First-principles data

TiCoRuNb (#216) / hybrid DFT (HSE06) (remark: not the ground state) / theoretical band gap 0.00 eV
BiOsCa2O6 (#148), (0001) biaxial strain, ε∥ = -3%, ε⊥ = 0 / DFT (LDA) / theoretical band gap 0.00 eV
C6H10Cl4N4Pt (P-1), at 2 GPa / rev-vdW-DF2 / theoretical band gap 2.23 eV
Pb2SiO4 (#62) / hybrid DFT (HSE06) / theoretical band gap 4.34 eV
MnHgNa2Cl6 (#146), FM state / hybrid DFT (HSE06) / theoretical band gap 2.73 eV
Cu2YMg (#194), under 20 GPa / LDA (VWN) / theoretical band gap 0.00 eV
Ag3AsS4 (#31), -1% (100) biaxial strain / DFT (r2SCAN) / theoretical band gap 0.87 eV
BiMgKI6 (#149), +1% (0001) biaxial strain / hybrid DFT (HSE06) / theoretical band gap 3.60 eV